DFT results

Compound; Symmetry; Theory; Lowest zone-centre optic mode frequency (negative when imaginary) [cm⁻¹]
copper(I) gallium oxide (CuGaO₂); No. 156; PBE; 58.88